DFT results

## trigonal Bi3La2Sr (space group P-3m1)
r2SCAN+rVV10 results
bulk modulus: 43 GPa

## CaBe3O4 (space group Pmn21)
r2SCAN results
density: 2.85 g/cm³
energy above competing phases: 54 meV/atom
cohesive energy: 6.07 eV/atom

## monoclinic HfGa3LaCa2Si2O14 (space group C2)
HSE06 results
static permittivity: 18.2

## orthorhombic B3AsO6 (space group P212121)
PBEsol results
net moment: 0.00 μB per atom